SiOCH model surface of methylated a-SiO2 (2.8 Si-CH3/nm², 1.4 OH/nm²), reaction O-[C3H9Si]* + SiH2I2 → O-SiH2I* + [C3H9Si]I at a full inhibitor layer of (dimethylamino)trimethylsilane (bound by SiMe3(NMe2) + H* → SiC3H9* + C2H7N; 0.7 per nm²), 1.45 nm² slab cell, gas phase at 10 Pa / transition-state theory on rev-vdW-DF2//r2SCAN+rVV10 (remark: not checked against measurements; one patch of a glass that a learned potential made; the slab may have a lower form; with estimated vibrations) / log10 of the forward rate constant from the adsorbed state (s⁻¹) at 400 °C -4.3